Computed values

Task: estimate the r2SCAN+rVV10 result for Zn substituting for Ta in TaB2 (P-3m1) (1 in 18).
Answer: ΔE_sub 2.71 eV